Relaxed structures from a DFT study of these cases:
- bulk tetragonal (P4mm) PbTiO3; stress-free
- bulk fcc Au; stress-free
- a shorted capacitor of tetragonal (P4mm) PbTiO3 (001) between Au(001) electrodes; 17 cation planes thick, ending in PbO, fcc Au strained to fit the film, abrupt single-domain model

They can include metastable forms, forms that only their symmetry keeps from distorting, and reference structures, such as a clean host or a free molecule. Many lattices were held, and may come from another functional. Learned potentials proposed many of the starting structures, and made any amorphous part.

A periodic stack of film and electrode (10 Au, 25 O, 9 Pb and 8 Ti atoms), relaxed in r2SCAN+rVV10 with its third lattice vector free:
52
Lattice="3.8785 0 0 0 3.8785 0 0 0 46.9359" pbc="T T T"
Pb 0 0 0.01
O 1.939 0 1.643
O 0 1.939 1.643
Ti 1.939 1.939 1.843
O 1.939 1.939 3.673
Pb 0 0 4
O 1.939 0 5.684
O 0 1.939 5.684
Ti 1.939 1.939 5.927
O 1.939 1.939 7.743
Pb 0 0 8.055
O 1.939 0 9.746
O 0 1.939 9.746
Ti 1.939 1.939 9.994
O 1.939 1.939 11.807
Pb 0 0 12.117
O 1.939 0 13.808
O 0 1.939 13.808
Ti 1.939 1.939 14.055
O 1.939 1.939 15.869
Pb 0 0 16.177
O 1.939 0 17.867
O 0 1.939 17.867
Ti 1.939 1.939 18.114
O 1.939 1.939 19.927
Pb 0 0 20.236
O 1.939 0 21.925
O 0 1.939 21.925
Ti 1.939 1.939 22.172
O 1.939 1.939 23.985
Pb 0 0 24.294
O 1.939 0 25.984
O 0 1.939 25.984
Ti 1.939 1.939 26.23
O 1.939 1.939 28.043
Pb 0 0 28.358
O 1.939 0 30.057
O 0 1.939 30.057
Ti 1.939 1.939 30.301
O 1.939 1.939 32.114
Pb 0 0 32.441
Au 0 0 35.249
Au 1.939 1.939 35.196
Au 1.939 0 37.514
Au 0 1.939 37.514
Au 0 0 39.736
Au 1.939 1.939 39.772
Au 1.939 0 42.01
Au 0 1.939 42.01
Au 0 0 44.098
Au 1.939 1.939 44.421
O 1.939 1.939 46.592
